Pt4AlTlP3I3 (space group P3m1, trigonal) by PBE (remark: doubtful: it includes the strain energy of another functional's geometry) => energy relative to the composition-weighted average of Pt4Tl2P3I3 and Pt4Al2P3I3 in their P3m1 forms 25.17 meV per atom
NiAs-type SnCu(10-10) surface, d_slab = 10.7 Å by PET-OMAD-S (machine-learned potential) => surface formation energy 0.89 J m⁻²
K2Sb2Al2O7 (space group P-3m1, trigonal) by r2SCANh => calculated maximum bandgap in the neighbourhood of the Fermi energy 4.517 eV, calculated electronic gap between occupied and empty levels 4.517 eV
Pb2SSe(11-20) surface (space group R-3m, rhombohedral), d_slab = 8.5 Å by r2SCAN => valence band maximum below the vacuum level 4.80 eV
Mg4SnSiO8 (space group F-43m, cubic), neutral Si(Mg) center, 28-atom supercell by revTPSS (remark: doubtful: the moment doesn't fit the electron count, so bands are partly filled on this k-mesh) => net spin magnetization integrated over the cell 0.887 μB, maximum local spin moment 0.273 μB
Cs2PtCl6 (space group Fm-3m, cubic), neutral Li(i) center, 36-atom cell, chemical potentials of the pure elements by PBE => formation energy -1.32 eV
NbW3S5Te3 (space group Cm, monoclinic) by r2SCAN+D3(BJ) (remark: doubtful: it includes the strain energy of another functional's geometry) => enthalpy of formation -0.71 eV/atom
Al4TeSeS2, ultrathin sheet by PBE0+D3(BJ)-ATM (remark: doubtful) => valence band maximum below the vacuum level 6.29 eV